First-principles data

SiH4* → SiH3* + H* elementary reaction on Si-terminated MnP-type RhSi ((011) facet, axes b < a < c) with an Cl precoverage of 8.8 per nm², surface cell area 1.58 nm² | rev-vdW-DF2 (remark: the saddle is mainly another motion than the bond's breaking) | length of the breaking Si-H bond in the transition state: 1.49 Å | ν‡ (magnitude of the imaginary frequency, fixed slab): 104 cm-1 | net QTAIM charge on the adsorbate in the transition state: 0.15 e | ZPVE correction to the forward barrier height: 0.02 eV